Computed values

ordered HgTe0.75Se0.25 (P-43m)
functional: revTPSS
E_f: -0.1 eV/atom

Ti2SnPbO6 (P4/mmm)
functional: DFT (PBE)
remark: without LO-TO splitting
highest phonon wavenumber at q = 0 (without LO–TO splitting): 745 cm^-1